First-principles data

(103)-oriented Sr$_{3}$Cu$_{4}$Zn$_{4}$ surface [Immm, No. 71] by r2SCAN => surface energy per unit area 0.84 J m⁻²
HfSeS [P3m1, No. 156] by r²SCAN+rVV10 => bulk modulus B 37 GPa